Fe₆GaGe (P4/mmm, tetragonal) / LDA (VWN) / D(E) averaged from about 0.2 eV below to about 0.2 eV above E_F: 0.582 states/eV per atom / spin polarisation in the vicinity of the Fermi level: -65.93 % / maximum site-projected spin moment: 2.307 μB